Crystal & Symmetry & System & Method & Result \\
\hline
Al$_{5}$CuPtSr & #44 & - & PBEsol & electronic DOS in a window of about ±0.2 eV centered on the Fermi energy 0.271 states/eV per atom; Voigt–Reuss–Hill shear modulus 54.99 GPa; E$_{VRH}$ 136.2 GPa; isotropic Poisson ratio (VRH) 0.239; longitudinal wave speed c$_{L}$ in a polycrystal 5.400 km/s; polycrystalline transverse sound velocity 3.163 km/s \\
EuGa & C2/m & (001) surface, 5.2 Å film & BEEF-vdW & electronic DOS in a window of about ±0.2 eV centered on the Fermi energy 1.129 states/eV per atom; spin polarization near the Fermi level 17.19 %; maximum atom-resolved spin moment 6.693 μ_B \\
InZnF$_{6}$ & #148 & (11$\bar{2}$0)-oriented surface, slab thickness = 10.5 Å & HSE06 & electronic DOS in a window of about ±0.2 eV centered on the Fermi energy 0.488 states/eV per atom \\
TaNbSi & - & (110) film, about 9 Å thick ({112} on the underlying tetragonal axes), with Zr for the outermost Ta & PBEsol & electronic DOS in a window of about ±0.2 eV centered on the Fermi energy 0.843 states/eV per atom \\